1. In1 Pd3 (space group Pm-3m, #221): DFT-r2SCAN lattice parameter along the a axis 4.005 Å
2. millerite (NiS) (space group R3m): DFT-PBEsol near-Fermi-level density of states (DOS, window half-width ≈ 0.2 eV) 0.487 states/eV per atom